Calculated properties

## H-covered AlN(0001)-2×2 with N adatoms, neutral In atom on Al's site, lateral cell size 1.00 nm²
rev-vdW-DF2//r2SCAN+rVV10 results
remark: r2SCAN+rVV10 missed its lab check
segregation energy from the fifth atomic layer to the top atomic layer (a covered site) (negative if favourable): -0.68 eV
segregation energy from the fifth atomic layer to the top atomic layer (a site that bears an adatom) (negative if favourable): -1.00 eV
segregation energy from the fifth atomic layer to the third atomic layer (negative if favourable): -1.03 eV

## gas-phase reaction MoOCl4 + Si(NH2)(OSiH3)3 → Mo(NHSi(OSiH3)3)(OH)Cl4, second reactant: a molecular model of an amino group on oxide; surface modeled: silicon oxynitride
PW6B95-D3(BJ)//ωB97X-D3(BJ) results
remark: not checked against measurements
reaction enthalpy at 298 K: 43.1 kJ/mol

## hydroxylated α-cristobalite SiO₂(101) (single silanols, 4.9 OH/nm²), C atom (in a molecule with no bond to the surface; bonded to 3 H and C; C-C 1.52 Å) of intact adsorbed Hf(NEtMe)4, adsorbed at an areal density of 0.61/nm²
r2SCAN on r2SCAN+rVV10 geometries results
remark: at best metastable, as a reacted form is lower
Bader charge of C (ground state): -0.04 e
Bader charge of C (with the core hole, counting its charge): -1.12 e
adsorbate's gain of Bader electrons with the core hole (which overstates the charge transfer): 0.06

## gas-phase dissociation Si(SiMe3)Cl2⁺ → SiCl2⁺ + SiMe3
ωB97M-V//ωB97X-D3(BJ) results
remark: not checked against measurements
dissociation energy at 0 K: 4.70 eV

## zinc-blende GaSb, iron-for-gallium substitution, growth conditions chosen to minimise the dopant's formation energy, chemical potentials of -0.05 eV (Fe) and -0.42 eV (Ga) referenced to the elements
r2SCAN+rVV10 with HSE06 band edges results
remark: an unsure finite-size correction; not checked against measurements
formation energy with Fermi level at valence band top (charge 0): 1.36 eV
formation energy with Fermi level at valence band top (charge -1): 1.67 eV
formation energy with Fermi level at valence band top (charge -2): 2.58 eV
formation energy with Fermi level at valence band top (charge -3): 4.31 eV
formation energy with Fermi level in mid gap: 1.23 eV

## YAG (Al₅Y₃O₁₂) [Ia-3d], germanium-for-aluminum substitution, Wyckoff position 24d, coordinated by 4 O at an average distance of 1.77 Å
DFT-r2SCAN results
unpaired electrons (charge +1): 0.0
unpaired electrons (charge 0): 1
unpaired electrons (charge -1): 0.0

## reaction in water with reactants H₂SO₄ and Ga(OH)₂(AsH₂)(H₂O) and products S(O)₂(OH)(OGa(OH)₂(H₂O)) and AsH₃, non-ionized species at 1 mol·L⁻¹ in pure water, solvent not modeled explicitly
ωB97M-V/C-PCM//B3LYP-D4 results
remark: checked against only a few measurements
Gibbs energy of reaction at 25 °C: -43.3 kJ/mol

## gas-phase reaction GaH(NMe2)2 → GaH(NMe2) + NMe2
a collision-limit estimate on CCSD(T)//PBE0-D3(BJ) results
remark: not checked against measurements
log10 of an upper bound on the high-pressure rate constant in s⁻¹ (200 °C): -15.9
log10 of an upper bound on the high-pressure rate constant in s⁻¹ (300 °C): -9.6
log10 of an upper bound on the high-pressure rate constant in s⁻¹ (400 °C): -5.3